Relaxed structures from a DFT study of these cases:
- solid Fe(C19H33)(C5H5) (C19H33 has SMILES CCCCCCCCCCCCCCc1ccc[cH-]1); molecular crystal
- gaseous Fe(C19H33)(C5H5) (C19H33 has SMILES CCCCCCCCCCCCCCc1ccc[cH-]1)

They can include metastable forms, forms that only their symmetry keeps from distorting, and reference structures, such as a clean host or a free molecule. Many lattices were held, and may come from another functional.

The crystal (Fe(C19H33)(C5H5)), relaxed in rev-vdW-DF2 with the lattice free:
{"group": "C2/c", "cell": {"a": 54.92, "b": 7.663, "c": 9.799, "beta": 100.06}, "sites": [["C", "8f", 0.0252, 0.4269, 0.4161], ["C", "8f", 0.028, 0.1121, 0.1934], ["C", "8f", 0.0324, 0.3065, 0.5279], ["C", "8f", 0.0349, 0.0071, 0.8067], ["C", "8f", 0.0472, 0.4991, 0.8801], ["C", "8f", 0.0503, 0.1852, 0.1602], ["C", "8f", 0.0589, 0.3062, 0.5616], ["C", "8f", 0.0613, 0.0076, 0.8425], ["C", "8f", 0.068, 0.4272, 0.4708], ["C", "8f", 0.071, 0.1116, 0.2519], ["C", "8f", 0.0978, 0.1466, 0.247], ["C", "8f", 0.1153, 0.1225, 0.3853], ["C", "8f", 0.1202, 0.3529, 0.7998], ["C", "8f", 0.1364, 0.3707, 0.9427], ["C", "8f", 0.1425, 0.1471, 0.3752], ["C", "8f", 0.1595, 0.1316, 0.5157], ["C", "8f", 0.164, 0.3522, 0.9386], ["C", "8f", 0.1805, 0.3661, 0.081], ["C", "8f", 0.187, 0.1477, 0.5085], ["C", "8f", 0.2037, 0.1371, 0.6507], ["C", "8f", 0.2081, 0.3535, 0.0756], ["C", "8f", 0.2246, 0.3605, 0.2183], ["C", "8f", 0.2312, 0.1451, 0.6447], ["C", "8f", 0.2477, 0.1426, 0.7876], ["Fe", "8f", 0.0477, 0.2363, 0.3609], ["H", "8f", 0.0063, 0.4544, 0.3661], ["H", "8f", 0.0093, 0.1453, 0.1443], ["H", "8f", 0.0201, 0.2257, 0.5771], ["H", "8f", 0.0223, 0.0818, 0.8592], ["H", "8f", 0.048, 0.4067, 0.7966], ["H", "8f", 0.0513, 0.2846, 0.0819], ["H", "8f", 0.0699, 0.2243, 0.6397], ["H", "8f", 0.072, 0.082, 0.927], ["H", "8f", 0.0874, 0.4562, 0.4692], ["H", "8f", 0.0996, 0.2803, 0.2073], ["H", "8f", 0.1004, 0.3674, 0.8041], ["H", "8f", 0.1037, 0.0576, 0.1694], ["H", "8f", 0.1101, 0.2145, 0.4622], ["H", "8f", 0.1128, 0.0095, 0.9263], ["H", "8f", 0.1228, 0.2244, 0.7536], ["H", "8f", 0.125, 0.4531, 0.7279], ["H", "8f", 0.131, 0.2716, 0.014], ["H", "8f", 0.1331, 0.4988, 0.9882], ["H", "8f", 0.1452, 0.2762, 0.3291], ["H", "8f", 0.1479, 0.0493, 0.3027], ["H", "8f", 0.1545, 0.2328, 0.5865], ["H", "8f", 0.1562, 0.0048, 0.5635], ["H", "8f", 0.1674, 0.2254, 0.8908], ["H", "8f", 0.1695, 0.4535, 0.8691], ["H", "8f", 0.1755, 0.2623, 0.1496], ["H", "8f", 0.1768, 0.4912, 0.1301], ["H", "8f", 0.1904, 0.2726, 0.4582], ["H", "8f", 0.1923, 0.0436, 0.4407], ["H", "8f", 0.1989, 0.2444, 0.717], ["H", "8f", 0.1996, 0.0147, 0.7027], ["H", "8f", 0.2118, 0.231, 0.0227], ["H", "8f", 0.2133, 0.4607, 0.0104], ["H", "8f", 0.2201, 0.2494, 0.2817], ["H", "8f", 0.2203, 0.4798, 0.2733], ["H", "8f", 0.2352, 0.2643, 0.5884], ["H", "8f", 0.2362, 0.0339, 0.5825], ["H", "8f", 0.243, 0.0273, 0.8461], ["H", "8f", 0.2435, 0.2579, 0.8475]]}

A free molecule (24 C, 1 Fe and 38 H atoms), relaxed in rev-vdW-DF2:
63
pbc="F F F"
H 7.114 -6.031 -6.81
H 7.885 -7.434 -6.036
H 8.372 -5.786 -5.578
H 5.602 -7.053 -5.054
H 6.852 -6.808 -3.831
H 5.482 -4.568 -5.429
H 6.736 -4.323 -4.208
H 3.99 -5.611 -3.689
H 5.245 -5.371 -2.468
H 3.87 -3.122 -4.055
H 5.13 -2.883 -2.839
H 2.384 -4.167 -2.312
H 3.646 -3.939 -1.097
H 3.537 -1.448 -1.451
H 2.271 -1.676 -2.663
H 2.057 -2.511 0.29
H 0.789 -2.727 -0.922
H 1.955 -0.017 -0.047
H 0.682 -0.232 -1.255
H 0.479 -1.087 1.694
H -0.794 -1.292 0.486
H 0.381 1.409 1.375
H -0.896 1.205 0.17
H -2.367 0.135 1.911
H -1.089 0.333 3.115
H -2.476 2.632 1.607
H -1.184 2.83 2.797
H -3.888 1.482 3.394
H -2.604 1.799 4.561
H -7.397 5.876 2.279
H -5.176 6.985 1.187
H -7.177 3.181 2.071
H -3.582 4.976 0.304
H -4.824 2.622 0.847
H -6.015 5.655 5.153
H -3.845 6.907 4.106
H -5.643 2.98 4.88
H -2.145 5.011 3.193
C 7.511 -6.415 -5.856
C 6.44 -6.391 -4.767
C 5.898 -4.988 -4.493
C 4.828 -4.949 -3.402
C 4.29 -3.545 -3.123
C 3.226 -3.509 -2.026
C 2.694 -2.106 -1.736
C 1.635 -2.073 -0.634
C 1.109 -0.67 -0.332
C 0.054 -0.642 0.774
C -0.467 0.76 1.088
C -1.517 0.782 2.199
C -2.036 2.184 2.516
C -3.076 2.191 3.638
C -6.574 5.336 1.816
C -5.4 5.922 1.239
C -6.457 3.911 1.706
C -4.557 4.86 0.773
C -5.211 3.617 1.062
C -5.139 5.17 4.726
C -3.994 5.831 4.173
C -4.943 3.758 4.58
C -3.094 4.824 3.692
C -3.677 3.533 3.937
Fe -4.901 4.676 2.77

A free molecule (24 C, 1 Fe and 38 H atoms), relaxed in rev-vdW-DF2:
63
pbc="F F F"
H 6.035 -6.995 6.972
H 5.023 -7.84 8.165
H 5.225 -6.076 8.259
H 3.78 -7.601 5.993
H 2.975 -6.686 7.271
H 4.904 -5.496 5.194
H 4.094 -4.581 6.471
H 2.664 -6.129 4.229
H 1.856 -5.209 5.504
H 3.79 -4.027 3.424
H 2.985 -3.106 4.699
H 1.544 -4.657 2.467
H 0.745 -3.725 3.738
H 1.89 -1.634 2.919
H 2.682 -2.569 1.646
H -0.36 -2.235 1.969
H 0.425 -3.186 0.703
H 0.805 -0.163 1.13
H 1.583 -1.117 -0.138
H -1.454 -0.749 0.192
H -0.682 -1.715 -1.071
H -0.274 1.308 -0.662
H 0.494 0.34 -1.926
H -1.776 -0.242 -2.855
H -2.539 0.731 -1.593
H -0.585 1.803 -3.71
H -1.349 2.781 -2.452
H -2.809 1.248 -4.678
H -3.63 2.12 -3.382
H -1.291 7.705 -3.802
H -3.989 7.821 -4.053
H -0.684 5.56 -2.259
H -5.05 5.746 -2.666
H -3.011 4.351 -1.552
H -1.259 5.951 -6.49
H -3.97 5.916 -6.622
H -0.467 3.846 -4.987
H -4.844 3.78 -5.194
C 5.108 -6.923 7.564
C 3.894 -6.726 6.658
C 3.983 -5.459 5.806
C 2.777 -5.25 4.891
C 2.871 -3.986 4.038
C 1.664 -3.775 3.124
C 1.765 -2.516 2.263
C 0.557 -2.3 1.352
C 0.669 -1.049 0.481
C -0.54 -0.826 -0.428
C -0.419 0.419 -1.306
C -1.627 0.647 -2.214
C -1.496 1.892 -3.091
C -2.71 2.115 -3.994
C -2.006 7.025 -3.344
C -3.432 7.086 -3.477
C -1.685 5.89 -2.529
C -3.992 5.989 -2.744
C -2.913 5.25 -2.157
C -1.913 5.206 -6.041
C -3.344 5.187 -6.111
C -1.496 4.088 -5.246
C -3.804 4.06 -5.356
C -2.665 3.372 -4.813
Fe -2.722 5.313 -4.181

A free molecule (24 C, 1 Fe and 38 H atoms), relaxed in rev-vdW-DF2:
63
pbc="F F F"
H -7.824 5.115 6.729
H -8.15 6.825 6.366
H -6.608 6.352 7.115
H -7.525 5.599 4.262
H -6.315 6.827 4.645
H -6.072 3.836 5.316
H -4.862 5.065 5.701
H -5.797 4.339 2.861
H -4.586 5.566 3.249
H -4.345 2.571 3.912
H -3.135 3.798 4.305
H -4.064 3.084 1.46
H -2.852 4.307 1.857
H -1.407 2.531 2.91
H -2.618 1.309 2.506
H -1.113 3.053 0.466
H -2.328 1.837 0.058
H 0.321 1.264 1.514
H -0.894 0.049 1.097
H 0.628 1.799 -0.925
H -0.592 0.592 -1.346
H 2.048 -0.004 0.117
H 0.829 -1.209 -0.313
H 1.143 -0.649 -2.752
H 2.371 0.545 -2.316
H 2.544 -2.474 -1.732
H 3.764 -1.28 -1.274
H 2.869 -1.799 -4.174
H 4.158 -0.709 -3.66
H 4.576 -7.179 -1.964
H 2.89 -5.263 -1.05
H 4.297 -7.326 -4.658
H 1.563 -4.227 -3.182
H 2.438 -5.501 -5.409
H 6.527 -5.079 -5.127
H 6.923 -5.038 -2.442
H 4.653 -3.207 -5.719
H 5.302 -3.148 -1.386
C -7.366 6.052 6.374
C -6.74 5.867 4.992
C -5.648 4.798 4.969
C -5.011 4.604 3.593
C -3.92 3.534 3.571
C -3.28 3.345 2.196
C -2.19 2.273 2.172
C -1.545 2.09 0.798
C -0.46 1.014 0.771
C 0.189 0.836 -0.601
C 1.269 -0.245 -0.631
C 1.923 -0.416 -2.002
C 2.992 -1.509 -2.031
C 3.65 -1.66 -3.404
C 3.89 -6.59 -2.569
C 2.999 -5.577 -2.086
C 3.743 -6.668 -3.993
C 2.3 -5.029 -3.212
C 2.76 -5.703 -4.39
C 6.042 -4.412 -4.418
C 6.251 -4.39 -3.001
C 5.053 -3.423 -4.73
C 5.392 -3.386 -2.443
C 4.642 -2.782 -3.51
Fe 4.308 -4.795 -3.432
